First-principles data

Task: estimate the hybrid DFT (HSE06) result for the Al<sub>3</sub>AsSb<sub>2</sub>(1 0 0) surface in I-4m2 (6.4 Å thick).
Answer: mean nearest-neighbour (NN) spacing 2.559 angstrom, slab thickness between the outermost nuclei 4.850 angstrom and minimum interatomic distance 2.453 angstrom